Calculated properties

* cyclo[C(O)CCCHCHCHCHCH]_ad → CCCHCHCHCHCHCO_ad on the (111) surface of Cu: harmonic transition-state theory on rev-vdW-DF2 (remark: this method missed its lab check on barriers; a lower path, on which other bonds change too, may exist) log10 of the forward rate constant in s⁻¹ (200 °C) -3.0, log10 of the forward rate constant in s⁻¹ (300 °C) -0.2, log10 of the forward rate constant in s⁻¹ (400 °C) 1.8, log10 of the backward rate constant in s⁻¹ (300 °C) 1.8
* near-interface Si dangling bond with three Si back-bonds at HfO$_{2}$/Si(001), 0.7 Å into the Si from interface 2, the lower (001) face of Si against HfO2, total charge 0, reaction: Si• + H2O → Si-OH + H: RPBE (remark: one path at one site in one model; the released atom ends up bonded, not free; an end point may not be fully relaxed; more than one step, with one saddle converged; not checked against measurements) forward barrier 0.19 eV
* otherwise clean Si(001)-2×1, loss peak (mostly the antisymmetric Si-H stretch of SiH2 bonded to Ge and Si) in the infrared difference spectrum (after less before, reacting groups only, field normal to the surface, 20 cm-1 line width) of the step SiH2* → SiH* + H* (bridging neighbouring atoms of two dimers in one row (Si and Ge)), 2.4 nm² cell: r²SCAN+rVV10 (remark: not checked against measurements; this method's intensities are noisy on Si and Ge, and weak ones by twofold or more; the product may have lower forms) infrared intensity lost (per cell, as that of one line of the same height) 40 km/mol
* gaseous Ga(PH3), name: (phosphine)gallium: binary-encounter-Bethe (BEB) theory on Hartree-Fock orbitals with an ωB97M-V threshold (remark: not checked against measurements) electron-impact ionization rate coefficient (Maxwellian electrons, kT = 2 eV) 2.8e-15 m³/s, electron-impact ionization rate coefficient (Maxwellian electrons, kT = 3 eV) 1e-14 m³/s, electron-impact ionization rate coefficient (Maxwellian electrons, kT = 5 eV) 3.3e-14 m³/s, electron-impact ionization rate coefficient (Maxwellian electrons, kT = 10 eV) 1e-13 m³/s